Computed values

HSE06+SOC predicts that an AlAs/Si₁₋ₓGeₓ (x = 0.875) heterostructure, strained to GaAs (110) has a band offset VBM(AlAs) − VBM(Si₀.₁₂₅Ge₀.₈₇₅) of -1.183 eV, a calculated bandgap of AlAs of 1.969 eV and a calculated bandgap of Si₀.₁₂₅Ge₀.₈₇₅ of 0.764 eV.
r²SCAN+rVV10 with HSE06 band edges predicts that the trigonal ZrS₂ (0001)/CaFe2O4-type SrIn₂O₄ (100) heterojunction has a band offset VBM(ZrS₂) − VBM(SrIn₂O₄) of 0.76 eV and a band offset CBM(ZrS₂) − CBM(SrIn₂O₄) of -1.06 eV.
r²SCAN+rVV10 gives the orthorhombic BaH₂ (001)/trigonal Pd₃P₂S₈ (0001) interface a work of separation per unit area of 0.19 J m⁻², a d_min (film–substrate) of 2.36 Å and an interface dipole Δ of -0.89 eV.
r²SCAN gives the a-Al₂O₃/crystalline MoTiN₂ interface, with 7 O/nm² at the interface (remark: a learned potential made the glass) a work function Φ of the detached electrode of 5.631 eV.
r²SCAN+rVV10 with HSE06 band edges predicts that the cubic CdS (111)A/orthorhombic Ag₂BaSnSe₄ (010) heterojunction has a band offset VBM(CdS) − VBM(Ag₂BaSnSe₄) of -1.95 eV and a band offset CBM(CdS) − CBM(Ag₂BaSnSe₄) of -0.71 eV.
r²SCAN+rVV10 predicts that the tetragonal AgLaOS (102)/cubic Mg₂Sn (111) interface has a work of separation per unit area of 1.11 J m⁻², a d_min (film–substrate) of 1.97 Å and an interface dipole Δ of -0.46 eV.
r²SCAN+rVV10 with HSE06 band edges predicts that Pt (001)/Hf-terminated SrHfO₃ (101) (orthorhombic perovskite structure) has an n-type barrier height of 3.31 eV.
r²SCAN with HSE06 band edges predicts that the a-HfO₂/crystalline TiZrC₂ interface (remark: a learned potential made the glass; doubtful) has a p-type barrier height of 3.236 eV.